{"formula": "CaSb2 (010)", "sg": "P21/m", "case": "film thickness 10.7 Å", "xc": "DFT (PBE)", "surface energy [J/m2]": 0.55}
{"formula": "GaS", "case": "neutral Ga vacancy in a sheet, 36-atom cell, S-rich", "xc": "DFT (PBE)", "formation energy [eV]": 2.14}